Q: What does r2SCAN give for EuTl₃ intermetallic (P6₃/mmc, No. 194)?
A: The density is 11.07 g/cm³, the energy above competing phases is 8 meV/atom, the cohesive energy is 2.44 eV/atom and the states at Fermi level is 0.68 per eV per atom.